DFT results

Crystal	Case	Functional	Remark	Result
gas-phase reaction ZnMe(NiPr2) → ZnHMe + iPrN=CMe2	-	r²SCAN-D4//PBE0-D3(BJ)	not checked against measurements	reaction enthalpy at 298 K 93.9 kJ/mol
gas-phase reaction MoH2Cp2 + Si(OH)4 → MoH2(OSi(OH)3)Cp + CpH	second reactant: a molecular model of a silanol, in a model with no Si-H; surface modeled: silica	ωB97M-V//ωB97X-D3(BJ)	not checked against measurements	reaction enthalpy at 298 K 137.0 kJ/mol; Gibbs energy of reaction at 100 °C and 1 bar 124.8 kJ/mol; Gibbs energy of reaction at 200 °C and 1 bar 122.5 kJ/mol; Gibbs energy of reaction at 300 °C and 1 bar 120.4 kJ/mol; Gibbs energy of reaction at 400 °C and 1 bar 118.5 kJ/mol
the gas-phase reaction Ru(C2H5)Cp(CO)2 + Si(OH)(NH2)3 → Ru(OSi(NH2)3)Cp(CO)2 + C2H6	second reactant: a molecular model of a silanol on nitride; surface modeled: silicon nitride	r²SCAN-D4//ωB97X-D3(BJ)	not checked against measurements	reaction enthalpy at 298 K -3.2 kJ/mol
the gas-phase reaction TiF4 + H2 → TiHF3 + HF	-	ωB97M(2)//PBE0-D3(BJ)	not checked against measurements	reaction enthalpy at 298 K 190.6 kJ/mol
gas-phase reaction SnH3Me → SnH2 + CH4	-	ωB97M-V//PBE0-D3(BJ)	not checked against measurements	reaction enthalpy at 298 K 54.6 kJ/mol; Gibbs energy of reaction at 298 K and 1 bar 15 kJ/mol; Gibbs energy of reaction at 500 K and 1 bar -11 kJ/mol; Gibbs energy of reaction at 700 K and 1 bar -36 kJ/mol
gas-phase reaction HfCpCl3 + cyclo[NHSiH2NHSiH2] → Hf(cyclo[NSiH2NHSiH2])CpCl2 + HCl	second reactant: a molecular model of a silazane ring of two Si; surface modeled: silicon nitride	PW6B95-D3(BJ)//ωB97X-D3(BJ)	not checked against measurements; a structure keeps a stray imaginary mode	reaction enthalpy at 298 K 55.6 kJ/mol
gas-phase reaction Al(CH3CH(CH2)CH3)2(CH3O) → Al(CH3CH(CH2)CH3)2 + CH3O	-	r²SCAN-D4//PBE0-D3(BJ)	not checked against measurements	reaction enthalpy at 298 K 456.3 kJ/mol
gas-phase reaction AlH2(MeCp) → AlH + cyclo[C(CH3)CHCH2CHCH]	-	CCSD(T)//PBE0-D3(BJ)	not checked against measurements	reaction enthalpy at 298 K 191.7 kJ/mol
gas-phase reaction SiF3(NMe2) → SiHF3 + MeN=CH2	-	CCSD(T)//PBE0-D3(BJ)	not checked against measurements	reaction enthalpy at 298 K 164.2 kJ/mol
gas-phase reaction cyclo[C(CCH)CHCHCHCHCH] → cyclo[C(CCH)CHCHCCHCH] + H	-	r²SCAN-D4//PBE0-D3(BJ)	not checked against measurements	reaction enthalpy at 298 K 450.1 kJ/mol
gas-phase reaction Si(CH3)3(OCH3) + SiH(OSiH3)3 → Si(CH3)3(Si(OSiH3)3) + CH3OH	second reactant: a molecular model of a hydride; surface modeled: silica	PW6B95-D3(BJ)//ωB97X-D3(BJ)	not checked against measurements	reaction enthalpy at 298 K 114.3 kJ/mol
the gas-phase addition WOCl4 + H2 → WH(OH)Cl4	-	ωB97M-V//ωB97X-D3(BJ)	not checked against measurements	reaction enthalpy at 298 K 80.9 kJ/mol; Gibbs energy of reaction at 100 °C and 1 bar 121.8 kJ/mol; Gibbs energy of reaction at 200 °C and 1 bar 133.4 kJ/mol; Gibbs energy of reaction at 300 °C and 1 bar 145.2 kJ/mol; Gibbs energy of reaction at 400 °C and 1 bar 157.1 kJ/mol